DFT results

We ran r2SCAN ΔSCF on r2SCAN+rVV10 geometries on a surface Ru atom (bonded to O and 9 Ru, and to Cl of the adsorbate; 1.1 Å below the adsorbate-free surface's top heavy atom; one of 5 alike) beside reacted Cl2 (split into 2 × Cl (on Ru)) on Ru(0001), with a quarter layer of O in hcp hollows (2×2) (coverage 0.99 per nm²) (remark: other products may be lower) and found that its binding energy of the Ru 3d5/2 photoemission line (zero at the Fermi level, calibrated using one measured line) is 280.23 eV, its XPS chemical shift of Ru 3d5/2 from the substrate component is 0.23 eV, its ΔBE_initial(Ru 3d5/2) vs. substrate peak is 0.28 eV and its Ru 3d5/2 core-level shift from the substrate line (final-state part only) is -0.05 eV.